Within r²SCAN+U, monoclinic NaYbNiWO$_6$ [P2$_1$] is found to have an EFG tensor eigenvalue V$_{zz}$ for Na of -0.71 ×10²¹ V/m², an EFG asymmetry (Na) of 0.88, a Na quadrupolar coupling magnitude of 1.79 MHz, a highest pure quadrupole resonance frequency of sodium of 1.00 MHz, an EFG tensor eigenvalue V$_{zz}$ for Ni of -1.30 ×10²¹ V/m² and an EFG asymmetry (Ni) of 0.48. tetragonal Y$_2$Rh$_5$GaB$_2$ [P4/mbm] was studied in r2SCAN meta-GGA, where its EFG tensor eigenvalue V$_{zz}$ for B equals -0.36 ×10²¹ V/m², its EFG asymmetry (B) equals 0.55, its B quadrupolar coupling magnitude equals 0.351 MHz and its highest pure quadrupole resonance frequency of boron equals 0.184 MHz. Within r²SCAN+rVV10, monoclinic (NH$_3$)$_2$·H$_2$O [P2$_1$/c] is found to have an EFG tensor eigenvalue V$_{zz}$ for O of -10.7 ×10²¹ V/m², an EFG asymmetry (O) of 0.96, an O quadrupolar coupling magnitude of 6.61 MHz and a highest pure quadrupole resonance frequency of oxygen of 1.76 MHz. Within r²SCAN+rVV10, SrCaIn2Br6 [R3] is found to have an EFG tensor eigenvalue V$_{zz}$ for Sr of 1.89 ×10²¹ V/m², an EFG asymmetry (Sr) of 0.00, a Sr quadrupolar coupling magnitude of 13.9 MHz, a highest pure quadrupole resonance frequency of strontium of 2.32 MHz, an EFG tensor eigenvalue V$_{zz}$ for Ca of 0.51 ×10²¹ V/m² and an EFG asymmetry (Ca) of 0.00. YMg4Ag2 [Cmmm] was studied in r2SCAN meta-GGA, where its EFG tensor eigenvalue V$_{zz}$ for Y equals 3.08 ×10²¹ V/m², its EFG asymmetry (Y) equals 0.05, its EFG tensor eigenvalue V$_{zz}$ for Ag equals -4.09 ×10²¹ V/m² and its EFG asymmetry (Ag) equals 0.01. Within r2SCAN meta-GGA, cubic Ca$_4$Ag$_3$F$_{12}$ [Im$\bar{3}$] is found to have an EFG tensor eigenvalue V$_{zz}$ for F of 4.63 ×10²¹ V/m² and an EFG asymmetry (F) of 0.48. Within r2SCAN meta-GGA, rhombohedral K$_2$Nd$_2$IrO$_7$ [R$\bar{3}$c] is found to have an EFG tensor eigenvalue V$_{zz}$ for K of -3.59 ×10²¹ V/m², an EFG asymmetry (K) of 0.00, a K quadrupolar coupling magnitude of 5.23 MHz and a highest pure quadrupole resonance frequency of potassium of 2.62 MHz. rhombohedral Sc$_4$CoPt$_2$ [R$\bar{3}$m] was studied in r2SCAN meta-GGA, where its EFG tensor eigenvalue V$_{zz}$ for Co equals 0.54 ×10²¹ V/m², its EFG asymmetry (Co) equals 0.86, its Co quadrupolar coupling magnitude equals 5.49 MHz and its highest pure quadrupole resonance frequency of cobalt equals 1.08 MHz. tetragonal Ca$_2$Au$_7$Ge [P$\bar{4}$m2] was studied in r2SCAN meta-GGA, where its EFG tensor eigenvalue V$_{zz}$ for Ca equals 2.73 ×10²¹ V/m², its EFG asymmetry (Ca) equals 0.12, its Ca quadrupolar coupling magnitude equals 2.69 MHz, its highest pure quadrupole resonance frequency of calcium equals 0.576 MHz, its EFG tensor eigenvalue V$_{zz}$ for Ge equals -5.68 ×10²¹ V/m² and its EFG asymmetry (Ge) equals 0.00. BaNi2Ir [R3m] was studied in r2SCAN meta-GGA, where its EFG tensor eigenvalue V$_{zz}$ for Ba equals -17.9 ×10²¹ V/m², its EFG asymmetry (Ba) equals 0.00, its Ba quadrupolar coupling magnitude equals 102 MHz and its highest pure quadrupole resonance frequency of barium equals 51.2 MHz. Within r2SCAN meta-GGA, Zr5O2N5 [C2/m] is found to have an EFG tensor eigenvalue V$_{zz}$ for O of -2.62 ×10²¹ V/m², an EFG asymmetry (O) of 0.40, an O quadrupolar coupling magnitude of 1.62 MHz and a highest pure quadrupole resonance frequency of oxygen of 0.473 MHz. Within r2SCAN meta-GGA, orthorhombic FeNiRh [Imm2] is found to have an EFG tensor eigenvalue V$_{zz}$ for Fe of 1.33 ×10²¹ V/m², an EFG asymmetry (Fe) of 0.12, an EFG tensor eigenvalue V$_{zz}$ for Ni of -5.68 ×10²¹ V/m², an EFG asymmetry (Ni) of 0.68, a Ni quadrupolar coupling magnitude of 22.3 MHz and a highest pure quadrupole resonance frequency of nickel of 12.0 MHz. monoclinic Na$_5$Mo$_2$F$_{13}$ [C2/m] was studied in r²SCAN+U, where its EFG tensor eigenvalue V$_{zz}$ for Mo equals 9.07 ×10²¹ V/m², its EFG asymmetry (Mo) equals 0.71, its Mo quadrupolar coupling magnitude equals 4.82 MHz and its highest pure quadrupole resonance frequency of molybdenum equals 1.34 MHz. hexagonal HfNi$_2$As [P6$_3$/mmc] was studied in r2SCAN meta-GGA, where its EFG tensor eigenvalue V$_{zz}$ for Hf equals -3.25 ×10²¹ V/m², its EFG asymmetry (Hf) equals 0.00, its Hf quadrupolar coupling magnitude equals 265 MHz, its highest pure quadrupole resonance frequency of hafnium equals 56.7 MHz, its EFG tensor eigenvalue V$_{zz}$ for Ni equals -3.36 ×10²¹ V/m² and its EFG asymmetry (Ni) equals 0.00. NiRhSe4 [P2/m] was studied in r²SCAN+rVV10, where its EFG tensor eigenvalue V$_{zz}$ for Ni equals 2.12 ×10²¹ V/m², its EFG asymmetry (Ni) equals 0.14, its Ni quadrupolar coupling magnitude equals 8.32 MHz, its highest pure quadrupole resonance frequency of nickel equals 4.17 MHz, its EFG tensor eigenvalue V$_{zz}$ for Rh equals 3.45 ×10²¹ V/m² and its EFG asymmetry (Rh) equals 0.39. hexagonal KCuSe [P6$_3$/mmc] was studied in r2SCAN meta-GGA, where its EFG tensor eigenvalue V$_{zz}$ for K equals -1.64 ×10²¹ V/m², its EFG asymmetry (K) equals 0.00, its K quadrupolar coupling magnitude equals 2.39 MHz, its highest pure quadrupole resonance frequency of potassium equals 1.20 MHz, its EFG tensor eigenvalue V$_{zz}$ for Cu equals 11.6 ×10²¹ V/m² and its EFG asymmetry (Cu) equals 0.00. Fr2LiNbSe4 [Fddd] was studied in r²SCAN+rVV10, where its EFG tensor eigenvalue V$_{zz}$ for Nb equals -1.23 ×10²¹ V/m², its EFG asymmetry (Nb) equals 0.78, its Nb quadrupolar coupling magnitude equals 9.49 MHz, its highest pure quadrupole resonance frequency of niobium equals 1.50 MHz, its EFG tensor eigenvalue V$_{zz}$ for Se equals 1.06 ×10²¹ V/m² and its EFG asymmetry (Se) equals 0.16. Within r2SCAN meta-GGA, monoclinic IrPdSb [P2$_1$/m] is found to have an EFG tensor eigenvalue V$_{zz}$ for Pd of -5.23 ×10²¹ V/m², an EFG asymmetry (Pd) of 0.12, a Pd quadrupolar coupling magnitude of 83.5 MHz, a highest pure quadrupole resonance frequency of palladium of 25.0 MHz, an EFG tensor eigenvalue V$_{zz}$ for Sb of -14.9 ×10²¹ V/m² and an EFG asymmetry (Sb) of 0.13. Within r2SCAN meta-GGA, Sc2Ni [Fd-3m] is found to have an EFG tensor eigenvalue V$_{zz}$ for Ni of 0.87 ×10²¹ V/m², an EFG asymmetry (Ni) of 0.00, a Ni quadrupolar coupling magnitude of 3.40 MHz and a highest pure quadrupole resonance frequency of nickel of 1.70 MHz. monoclinic La$_4$SeBr$_5$ [C2/m] was studied in r²SCAN+rVV10, where its EFG tensor eigenvalue V$_{zz}$ for Se equals 2.73 ×10²¹ V/m² and its EFG asymmetry (Se) equals 0.02. orthorhombic BaAg$_3$Zn$_2$ [Cmcm] was studied in r2SCAN meta-GGA, where its EFG tensor eigenvalue V$_{zz}$ for Ba equals -6.39 ×10²¹ V/m², its EFG asymmetry (Ba) equals 0.87, its Ba quadrupolar coupling magnitude equals 36.4 MHz, its highest pure quadrupole resonance frequency of barium equals 20.4 MHz, its EFG tensor eigenvalue V$_{zz}$ for Zn equals 1.30 ×10²¹ V/m² and its EFG asymmetry (Zn) equals 0.76. tetragonal Zr$_4$TiCu [P4/mmm] was studied in r2SCAN meta-GGA, where its EFG tensor eigenvalue V$_{zz}$ for Ti equals 1.18 ×10²¹ V/m², its EFG asymmetry (Ti) equals 0.00, its Ti quadrupolar coupling magnitude equals 7.04 MHz, its highest pure quadrupole resonance frequency of titanium equals 1.51 MHz, its EFG tensor eigenvalue V$_{zz}$ for Cu equals -3.13 ×10²¹ V/m² and its EFG asymmetry (Cu) equals 0.00. Within r²SCAN+rVV10, KSrP [Pnma] is found to have an EFG tensor eigenvalue V$_{zz}$ for K of -1.03 ×10²¹ V/m², an EFG asymmetry (K) of 0.36, a K quadrupolar coupling magnitude of 1.51 MHz, a highest pure quadrupole resonance frequency of potassium of 0.770 MHz, an EFG tensor eigenvalue V$_{zz}$ for Sr of 2.62 ×10²¹ V/m² and an EFG asymmetry (Sr) of 0.47. orthorhombic Y$_2$ZrCu$_4$Si$_4$ [Immm] was studied in r2SCAN meta-GGA, where its EFG tensor eigenvalue V$_{zz}$ for Y equals 2.44 ×10²¹ V/m², its EFG asymmetry (Y) equals 0.35, its EFG tensor eigenvalue V$_{zz}$ for Zr equals 4.27 ×10²¹ V/m², its EFG asymmetry (Zr) equals 0.70, its Zr quadrupolar coupling magnitude equals 18.2 MHz and its highest pure quadrupole resonance frequency of zirconium equals 5.06 MHz. Within r2SCAN meta-GGA, monoclinic TiCu$_9$ [C2/m] is found to have an EFG tensor eigenvalue V$_{zz}$ for Ti of -2.22 ×10²¹ V/m², an EFG asymmetry (Ti) of 0.90, a Ti quadrupolar coupling magnitude of 13.2 MHz and a highest pure quadrupole resonance frequency of titanium of 2.59 MHz. Within r2SCAN meta-GGA, Sc3Cu4Ge4 [Immm] is found to have an EFG tensor eigenvalue V$_{zz}$ for Cu of -1.53 ×10²¹ V/m², an EFG asymmetry (Cu) of 0.70, a Cu quadrupolar coupling magnitude of 8.12 MHz and a highest pure quadrupole resonance frequency of copper of 4.38 MHz. trigonal LaYAu$_2$Si$_2$ [P$\bar{3}$m1] was studied in r2SCAN meta-GGA, where its EFG tensor eigenvalue V$_{zz}$ for Si equals -1.16 ×10²¹ V/m² and its EFG asymmetry (Si) equals 0.00. Within r2SCAN meta-GGA, hexagonal PrNiZn [P$\bar{6}$2m] is found to have an EFG tensor eigenvalue V$_{zz}$ for Zn of 2.09 ×10²¹ V/m², an EFG asymmetry (Zn) of 0.58, a Zn quadrupolar coupling magnitude of 6.16 MHz and a highest pure quadrupole resonance frequency of zinc of 1.75 MHz. Within r2SCAN meta-GGA, TaP3 [Imm2] is found to have an EFG tensor eigenvalue V$_{zz}$ for Ta of 9.52 ×10²¹ V/m², an EFG asymmetry (Ta) of 0.18, a Ta quadrupolar coupling magnitude of 730 MHz and a highest pure quadrupole resonance frequency of tantalum of 156 MHz. orthorhombic Mg$_2$AgIn$_2$ [Amm2] was studied in r2SCAN meta-GGA, where its EFG tensor eigenvalue V$_{zz}$ for Ag equals 6.06 ×10²¹ V/m² and its EFG asymmetry (Ag) equals 0.28. NaBa3TaS6 [R-3c] was studied in r²SCAN+rVV10, where its EFG tensor eigenvalue V$_{zz}$ for S equals 2.62 ×10²¹ V/m², its EFG asymmetry (S) equals 0.39, its S quadrupolar coupling magnitude equals 4.39 MHz and its highest pure quadrupole resonance frequency of sulfur equals 2.25 MHz. Within r2SCAN meta-GGA, monoclinic Sc$_2$Zr$_3$Ge$_4$ [P2$_1$/c] is found to have an EFG tensor eigenvalue V$_{zz}$ for Sc of 1.20 ×10²¹ V/m², an EFG asymmetry (Sc) of 0.86, a Sc quadrupolar coupling magnitude of 6.40 MHz and a highest pure quadrupole resonance frequency of scandium of 1.26 MHz.